Computed values

| compound | space group | case | measured | theory | result |
|---|---|---|---|---|---|
| orthorhombic MoAsI | Pnma, #62 | under 2 GPa | - | PBE+D3(BJ) | lattice constant a 6.270 Å; lattice constant b 3.388 Å; lattice constant c 12.16 Å; density 7.658 g/cm³; mean distance to the nearest neighbour 2.615 Å; shortest distance from Mo to its first shell of neighbours 2.568 Å |
| CoNi3O6 | Pm | - | - | PBE+U | lattice constant a 5.922 Å; lattice constant b 2.987 Å; lattice constant c 5.957 Å; β of the conventional cell 107.4 ° |
| trigonal CrMnSb2 | P-3m1, #164 | - | - | PBE | lattice constant a 4.049 Å; lattice constant c 5.672 Å; density 7.227 g/cm³; mean distance to the nearest neighbour 2.733 Å |
| orthorhombic SmLaRh2Pt2 | Imm2, #44 | under biaxial strain of -1.5% in the (001) plane | - | PBEsol | lattice constant a 5.286 Å; lattice constant b 5.325 Å; lattice constant c 7.749 Å; density 13.48 g/cm³; mean distance to the nearest neighbour 2.804 Å; shortest distance from Sm to its first shell of neighbours 3.116 Å |
| Y3ScSi6N8O6 | Cm | +1% uniaxial strain along [100] | - | PBEsol | lattice constant a 10.73 Å; lattice constant b 10.68 Å; lattice constant c 4.833 Å; density 4.125 g/cm³; mean distance to the nearest neighbour 1.785 Å; shortest distance from Y to its first shell of neighbours 2.341 Å |
| monoclinic Ga2In2AsSb3 | Pm, #6 | under biaxial strain of -3% in the (100) plane | - | r2SCAN | lattice constant a 7.725 Å; lattice constant b 4.277 Å; lattice constant c 7.417 Å; density 5.784 g/cm³; mean distance to the nearest neighbour 2.572 Å; shortest distance from In to its first shell of neighbours 2.623 Å |
| argutite (germania) | - | under biaxial strain of +2.4% in the (001) plane | unstrained GeO2 (rutile structure, P42/mnm): density 6.279 g/cm³ (298 K); unstrained GeO2 (tetragonal, P42/mnm): a = 4.396, c = 2.863 Å | PBEsol | lattice constant a 4.532 Å; lattice constant c 2.848 Å; density 5.940 g/cm³; mean distance to the nearest neighbour 1.881 Å; shortest distance from O to its first shell of neighbours 1.881 Å; longest distance from O to its first shell of neighbours 1.976 Å |
| tetragonal SnSi2Ge3 | I-4m2, #119 | under biaxial strain of +2% in the (001) plane | - | PBEsol | lattice constant a 4.125 Å; lattice constant c 16.91 Å; density 4.533 g/cm³; mean distance to the nearest neighbour 2.472 Å; shortest distance from Ge to its first shell of neighbours 2.443 Å; longest distance from Ge to its first shell of neighbours 2.606 Å |
| orthorhombic HfF2I2 | Cmmm, #65 | under 1.5 GPa | - | PBE+D3(BJ) | lattice constant a 4.109 Å; lattice constant b 17.38 Å; lattice constant c 4.099 Å; density 5.335 g/cm³; mean distance to the nearest neighbour 2.319 Å; shortest distance from F to its first shell of neighbours 2.050 Å |
| orthorhombic HfZr2TiO8 | Pmm2, #25 | - | - | LDA | lattice constant a 3.493 Å; lattice constant b 6.992 Å; lattice constant c 5.096 Å; density 7.162 g/cm³; mean distance to the nearest neighbour 1.984 Å; shortest distance from Zr to its first shell of neighbours 1.982 Å |
| orthorhombic Ag2ClBr | Imma, #74 | under biaxial strain of +1.2% in the (001) plane | - | PBE | lattice constant a 8.201 Å; lattice constant b 11.61 Å; lattice constant c 7.957 Å; density 5.806 g/cm³; mean distance to the nearest neighbour 2.847 Å; shortest distance from Ag to its first shell of neighbours 2.817 Å |
| PrMn8Co4 | I4/mmm | - | - | PBE | lattice constant a 8.404 Å; lattice constant c 4.703 Å |
| orthorhombic Ti2N2O | Cmc2_1, #36 | - | - | PBEsol | lattice constant a 10.03 Å; lattice constant b 5.981 Å; lattice constant c 5.427 Å; density 2.853 g/cm³; mean distance to the nearest neighbour 1.843 Å |
| TeMoO6 | - | nanosheet | - | PBEsol | lattice constant a 3.738 Å; lattice constant b 3.800 Å; mean distance to the nearest neighbour 1.813 Å; height between the outermost atoms 6.337 Å; longest distance from Te to its first shell of neighbours 1.985 Å |
| hexagonal LiMg7 | P-6m2, #187 | - | - | PBEsol | lattice constant a 3.168 Å; lattice constant c 20.30 Å; density 1.666 g/cm³; mean distance to the nearest neighbour 3.113 Å |
| Be4TeO7 | F-43m | - | a = 7.577 Å (cubic, neutron powder diffraction), density 4.2 g/cm³ (cubic, powder, measured density) | PBEsol | lattice constant a 7.605 Å; density 4.163 g/cm³; mean distance to the nearest neighbour 1.655 Å; shortest distance from Te to its first shell of neighbours 1.932 Å; longest distance from Te to its first shell of neighbours 1.932 Å |
| orthorhombic AgCuNiSn | Pmm2, #25 | - | - | PBEsol | lattice constant a 4.389 Å; lattice constant b 5.397 Å; lattice constant c 4.988 Å; density 9.805 g/cm³; mean distance to the nearest neighbour 2.640 Å |
| rhombohedral VAl3O6 | R3, #146 | under biaxial strain of +2% in the (0001) plane | - | PBE | lattice constant a 4.986 Å; lattice constant c 13.14 Å; density 4.014 g/cm³; mean distance to the nearest neighbour 1.909 Å; shortest distance from O to its first shell of neighbours 1.879 Å; longest distance from O to its first shell of neighbours 2.092 Å |
| MgCr2O4 | Cmc21 | +1% uniaxial strain along [001] | unstrained MgCr2O4 (picrochromite, spinel, Fd-3m): density 4.415 g/cm³ (299 K, X-ray diffraction) | PBE | lattice constant a 2.914 Å; lattice constant b 9.359 Å; lattice constant c 9.861 Å; density 4.749 g/cm³; mean distance to the nearest neighbour 1.998 Å; shortest distance from O to its first shell of neighbours 1.978 Å |
| orthorhombic BaCo2Ge2O7 | Cmcm, #63 | - | - | PBE+U | lattice constant a 13.40 Å; lattice constant b 8.278 Å; lattice constant c 6.795 Å |
| orthorhombic Hf2Ti2CN3 | Pmm2, #25 | under biaxial strain of +3% in the (010) plane | - | PBE | lattice constant a 3.230 Å; lattice constant b 4.393 Å; lattice constant c 6.440 Å; density 9.209 g/cm³; mean distance to the nearest neighbour 2.194 Å; shortest distance from C to its first shell of neighbours 2.198 Å |
| trigonal PdNiSi | P3m1, #156 | +0.5% [1-100] uniaxial strain | - | PBEsol | lattice constant a 3.958 Å; lattice constant c 5.599 Å; density 8.476 g/cm³; mean distance to the nearest neighbour 2.348 Å; shortest distance from Ni to its first shell of neighbours 2.227 Å; longest distance from Ni to its first shell of neighbours 2.953 Å |
| trigonal NbSiC2 | P3m1, #156 | -2.4% [0001] uniaxial strain | - | r2SCAN | lattice constant a 3.227 Å; lattice constant c 16.06 Å; density 4.988 g/cm³; mean distance to the nearest neighbour 1.944 Å; shortest distance from C to its first shell of neighbours 1.863 Å; longest distance from C to its first shell of neighbours 2.143 Å |
| tetragonal BaSrRu2O6 | P4/mmm, #123 | under biaxial strain of -4.5% in the (001) plane | - | PBE | lattice constant a 3.830 Å; lattice constant c 8.468 Å; density 6.992 g/cm³; mean distance to the nearest neighbour 2.114 Å; shortest distance from O to its first shell of neighbours 1.915 Å; longest distance from O to its first shell of neighbours 2.145 Å |